ScInO3 (R3c), -4.5% biaxial strain in the (0001) plane by PET-OMAD-S (machine-learned potential) (remark: without LO-TO splitting) -> highest phonon wavenumber at q = 0 (without LO–TO splitting) 669 cm-1
magnesium tin germanide (Mg₄SnGe) (P4/mmm, No. 123) by PBEsol (remark: without LO-TO splitting) -> highest phonon wavenumber at q = 0 (without LO–TO splitting) 304 cm-1
Na2TaNbO6 (R3), +1.5% biaxial strain in the (0001) plane by r2SCAN (remark: without LO-TO splitting) -> highest phonon wavenumber at q = 0 (without LO–TO splitting) 782 cm-1
WSO₆ (P4mm, No. 99) by PBE (remark: without LO-TO splitting) -> highest phonon wavenumber at q = 0 (without LO–TO splitting) 1242 cm-1
scandium lutetium oxide (ScLuO₃) (P3m1, No. 156) by PBEsol (remark: without LO-TO splitting) -> highest phonon wavenumber at q = 0 (without LO–TO splitting) 549 cm-1
RuNbO4 (I-4m2) by MACE-MPA-0 (machine-learned potential) (remark: without LO-TO splitting) -> highest phonon wavenumber at q = 0 (without LO–TO splitting) 486 cm-1
CdI2-type hafnium diselenide by PBE+D3(BJ) (remark: without LO-TO splitting) -> highest phonon wavenumber at q = 0 (without LO–TO splitting) 220 cm-1
GeGa2Te4 (R-3m) by rVV10 (remark: without LO-TO splitting) -> highest phonon wavenumber at q = 0 (without LO–TO splitting) 167 cm-1